DFT results

HfTiGe in P31m, No. 157, neutral vacant Ge site (next to 6 Hf and 3 Ti), 27-site supercell; rev-vdW-DF2; density of states within about 0.4 eV of the Fermi level: 0.758 states/eV per atom
Ga2Al3As3Sb2 in Imm2; LDA; calculated smallest direct gap: 0.620 eV
CoPtNi5 in R3m, (11-20) surface, 3.8 Å film; r2SCAN; density of states within about 0.2 eV of the Fermi level: 1.006 states/eV per atom; spin polarisation near the Fermi level: -66.02 %; largest spin moment on one atom: 2.098 μB
AgCd2AlS4 in I-42m, Hg substituting for Al, 1 in 4; r2SCAN; lattice constant a: 5.803 Å; lattice constant c: 11.26 Å; mean distance from the doped site to its 4 nearest neighbours: 2.526 Å; change in volume per atom: 1.862 %
Sc5Cu4Al in P4/mmm; PBEsol (remark: without LO-TO splitting); highest zone-center phonon frequency: 288 cm-1
TaSn3S4Se4 in P2/m, As substituting for S (next to 2 Sn and 1 Ta), 1 in 8; MS-B86bl; density of states within about 0.4 eV of the Fermi level: 0.147 states/eV per atom
Ca2Pt3PdAl4 in P-4m2, No. 115, Ag on the Pt site (4-fold site), 1-in-12 replacement; r2SCAN-L; density of states within about 0.4 eV of the Fermi level: 0.493 states/eV per atom
W5Mo4, (100) film, about 9 Å thick; MGGAC; work function: 4.09 eV
Li2AlGaTe4 in Pc, No. 7; PET-OMat-S (machine-learned potential); volume: 30.7 Å³/atom
RuNiCu2Al4 in Amm2, No. 38, neutral Ni on the Ru site, 32-site supercell; PBEsol; density of states within about 0.4 eV of the Fermi level: 0.331 states/eV per atom
Rb2Li4Ac2BiSb3 in Cm, No. 8; HSE06; density: 5.236 g/cm³; mean distance to the nearest neighbour: 3.062 Å; lattice constant a: 20.89 Å; lattice constant b: 4.848 Å; lattice constant c: 8.391 Å; β of the conventional cell: 113.7 °
GeSi5 in P2/c, (010) surface, 10.9 Å film, hydrogen-capped; HSE06; calculated band gap: 1.78 eV
CoAu5 in P4/mmm, No. 123; EAM (force field) (remark: without LO-TO splitting); highest zone-center phonon frequency: 202 cm-1
Li2TeF6 in P312, No. 149; r2SCAN; formation energy: -2.59 eV/atom
ScHfN in P3m1; optB88-vdW (remark: doubtful: it includes the strain energy of another functional's geometry); formation energy: -1.40 eV/atom
ZrRhAg2(100) slab in I4/mmm, No. 139, 7.6 Å thick film; r2SCAN; surface energy: 1.74 J/m2
LiVF6 in C2/m, No. 12; LAK; calculated smallest direct gap: 3.582 eV
Hf2SnSb3 in P-4m2, No. 115, neutral vacant Sb site (5-fold site), 24-atom cell, μi = μi(pure element); r2SCAN; formation energy: 2.45 eV
Ba2ZnSb2 in Cmc2_1, No. 36; PBEsol (remark: doubtful: the gap is so narrow that the bands may be inverted); hole mass (harmonic mean over directions): 0.206 m_e
Hf2ZrS2Se4 in C2/m, No. 12, nanosheet, 1L; rVV10 (remark: doubtful); mean electron effective mass: 0.37 m_e
MgRh4Zn2In in P4/mmm, No. 123; r2SCAN; lattice constant a: 4.339 Å; lattice constant c: 6.128 Å
Zn3Al(110) slab in P4/mmm, No. 123, 9.8 Å thick film; r2SCAN (remark: doubtful); work function: 4.58 eV
BaMg2Ag4Zn in R-3m, No. 166, Li on the Ag site (13-fold site), 1-in-16 replacement; PET-OMat-S (machine-learned potential); substitution energy: -0.07 eV
In2Sb2Se3Te3 in P1, sheet, 2 layers; PBEsol+D3(BJ) (remark: doubtful); work function: 5.30 eV